DFT results

r²SCAN+U run on Cu3HfTa3O11 (copper hafnium tantalum oxide) [R-3c] finished: crystal density = 8.44 g/cm3, decomposition energy (negative if stable) = 25 meV/atom
GGA-PBEsol run on Au6Ag20Mg4La6Ca9Te15 [P4/mmm] finished: mean atomic volume = 24.4 Å³/atom